DFT (PBEsol) gives Li21Al2Ga12 (space group R-3) (far pair) a shortest Al–Al distance of 5.510 Å.
r2SCAN meta-GGA predicts that Pb5AlS2Se2Te2 (space group #8) (near configuration) has a shortest Al–Al distance of 3.235 Å.